| Crystal | Case | Theory | Remark | Standard electrode potential relative to the standard hydrogen electrode (SHE) [V] |
|---|---|---|---|---|
| electrode reaction [Co(C3H4N2)(H2O)5]³⁺ + e⁻ ⇄ [Co(C3H4N2)(H2O)5]²⁺ (aqueous) | ligand, in any protonation state: imidazole | PBE0-D3(BJ)/SMD//B3LYP-D4 with 12 explicit outer waters | the method's mean absolute error on like measurements is 0.19 V; a species may have a lower form | 1.71 |
| aqueous half-reaction [WOF2(OH)2]⁻ + H2O + e⁻ ⇌ [WF2(OH)4]²⁻ | - | LC-ωPBE-D3(BJ)/SMD//B3LYP-D4 with no outer waters and a literature proton hydration energy | the same calculation in ωB97M-V/SMD missed its lab check; the method's mean absolute error on like measurements is 0.44 V | -1.68 |
| aqueous half-reaction [VO3F]²⁻ + H2O + H⁺ + e⁻ ⇌ [VOF(OH)3]²⁻ | - | ωB97M-V/SMD//B3LYP-D4 with 12 explicit outer waters | the method's mean absolute error on like measurements is 0.19 V | 0.67 |
| the aqueous half-reaction [Cu(C6H5O3)(H2O)4]⁺ + e⁻ ⇌ [Cu(C6H5O3)(H2O)] + 3 H2O | ligand, in any protonation state: maltolate | ωB97M-V/C-PCM//B3LYP-D4 with no outer waters and a literature proton hydration energy | the same calculation in ωB97M-V/SMD missed its lab check | 0.28 |
| aqueous half-reaction [Ce(C2H6O7P2)(H2O)7]²⁺ + e⁻ ⇌ [Ce(C2H6O7P2)(H2O)6]⁺ + H2O | ligand, in any protonation state: 1-hydroxyethane-1,1-diphosphonate | LC-ωPBE-D3(BJ)/SMD//B3LYP-D4 with no outer waters and a literature proton hydration energy | the same calculation in ωB97M-V/SMD missed its lab check; the method's mean absolute error on like measurements is 0.44 V | 2.50 |
| aqueous [WOF5]⁻ + H⁺ + e⁻ → [WF5(OH)]⁻ | - | r2SCAN-D4/SMD//B3LYP-D4 with no outer waters | the same calculation in ωB97M-V/SMD missed its lab check; the method's mean absolute error on like measurements is 0.26 V | -0.84 |
| aqueous half-reaction [TiO2Cl(OH)]²⁻ + 2 H2O + H⁺ + e⁻ ⇌ [TiCl(OH)4(H2O)]²⁻ | - | PBE0-D3(BJ)/SMD//B3LYP-D4 with 12 explicit outer waters | the method's mean absolute error on like measurements is 0.19 V | -0.39 |
| 1−/2− redox pair of [WOF4(OH)] in aqueous solution | - | ωB97M-V/SMD//B3LYP-D4 with no outer waters and a literature proton hydration energy | this method missed its lab check; the method's mean absolute error on like measurements is 0.49 V | -0.49 |